[DFT (PBEsol)] CsSnClIBr (space group Pmmm, no. 47), 2 + 2 superlattice: average distance from Br to its 2 nearest neighbors = 3.051 Å